Calculated properties

Q: What does DFT (PBEsol) give for La$_{3}$AsS$_{3}$ in #11 (-0.8% uniaxial deformation along [001])?
A: The energy relative to the unstrained structure is 0.420 meV atom⁻¹ and the uniaxial stress (tension positive) is -0.600 GPa.

Task: estimate the AM05 result for Ta$_{2}$Au$_{3}$ in #139.
Answer: computed energy band gap 0.00 eV

Q: What does hybrid DFT (HSE06) give for Gd3O2F4 in I4/mmm?
A: The total magnetic moment per atom is 2.41 μ_B/atom.

Q: What does OFR2 give for Cu$_{3}$AsS$_{4}$ in #25 (remark: doubtful: it includes the strain energy of another functional's geometry)?
A: The total energy with respect to the I$\bar{4}$2m-ordered phase is 70.03 meV atom⁻¹.